Calculated properties

At the r2SCAN-D4//ωB97X-D3(BJ) level, gaseous LaO (name: lanthanum monoxide) (remark: not checked against measurements; the ion may have a lower form) shows an EA_ad of 0.79 eV and a VDE (anion) of 0.87 eV.
According to B2GP-PLYP-D3(BJ)//ωB97X-D3(BJ), gaseous BF2Cl (name: chlorodifluoroborane) (remark: not checked against measurements; the ion is at best metastable) has an EA_ad of -0.21 eV and a VDE (anion) of 1.54 eV.
At the ωB97M-V//ωB97X-D3(BJ) level, gaseous SiCl2Br2 (name: dibromodichlorosilane) (remark: not checked against measurements) shows an EA_ad of 1.07 eV and a VDE (anion) of 2.85 eV.
According to B2GP-PLYP-D3(BJ)//ωB97X-D3(BJ), gaseous P2H4 (name: diphosphane) (remark: not checked against measurements; the ion is at best metastable) has an EA_ad of -0.34 eV and a VDE (anion) of 0.68 eV.
At the ωB97M-V//ωB97X-D3(BJ) level, gaseous C6H2F3 (SMILES Fc1[c]c(F)cc(F)c1) (remark: not checked against measurements) shows an EA_ad of 2.67 eV.
At the ωB97M-V//ωB97X-D3(BJ) level, gaseous CH2FCN (name: fluoroacetonitrile) (remark: not checked against measurements) shows an electron affinity (adiabatic, anion much stretched) of 0.02 eV and an E(neutral) − E(anion) at the optimised anion geometry (strongly stretched) of 2.96 eV.
At the ωB97M-V//ωB97X-D3(BJ) level, gaseous Ir(Me-amd)2 (name: bis(N,N'-dimethylacetamidinato)iridium) (remark: not checked against measurements; more diffuse functions might bind the anion more) shows an EA_ad of 0.03 eV and a VDE (anion) of 0.11 eV.
According to B2GP-PLYP-D3(BJ)//ωB97X-D3(BJ), gaseous Ir(dmae) (name: (2-dimethylaminoethoxo)iridium) (remark: not checked against measurements; a ground state's spin is unsure) has an EA_ad of 0.48 eV and a VDE (anion) of 1.01 eV.
At the ωB97M-V//ωB97X-D3(BJ) level, gaseous YHCl (name: chlorohydridoyttrium) (remark: not checked against measurements) shows an EA_ad of 1.16 eV.
At the B2GP-PLYP-D3(BJ)//ωB97X-D3(BJ) level, gaseous SeEt2 (name: diethylselenium) (remark: not checked against measurements; the ion is at best metastable) shows an adiabatic electron affinity for forming the anion as weakly bound fragments of -0.64 eV and a VDE (fragmented anion, loosely held together) of 1.89 eV.
At the PBE0-D3(BJ)//ωB97X-D3(BJ) level, gaseous AlCl2(dmp) (name: dichloro(3-dimethylaminopropyl)aluminium) (remark: not checked against measurements; the ion is at best metastable; a dipole-bound anion wouldn't show in this basis) shows an EA_ad of -0.45 eV.
At the ωB97M-V//ωB97X-D3(BJ) level, gaseous Ru(CO)2(NCMe) (name: (acetonitrile)dicarbonylruthenium) (remark: not checked against measurements) shows an EA_ad of 0.70 eV.
At the ωB97M-V//ωB97X-D3(BJ) level, gaseous Ti(NH2)2(NMe2) (name: diamido(dimethylamido)titanium) (remark: not checked against measurements; a ground state's spin is unsure; spin-contaminated; the ion is at best metastable) shows an EA_ad of -0.08 eV and a VDE (anion) of 0.25 eV.
According to r2SCAN-D4//ωB97X-D3(BJ), gaseous Ni(CO)3(py) (name: tricarbonyl(pyridine)nickel) (remark: not checked against measurements) has an EA_ad of 0.56 eV and a VDE (anion) of 0.56 eV.
At the r2SCAN-D4//ωB97X-D3(BJ) level, gaseous SF2 (name: sulfur difluoride) (remark: this method's mean absolute error is over its lab check's limit) shows an EA_ad of 1.71 eV.
At the ωB97M-V//ωB97X-D3(BJ) level, gaseous TeF (name: tellurium monofluoride) shows an EA_ad of 2.11 eV.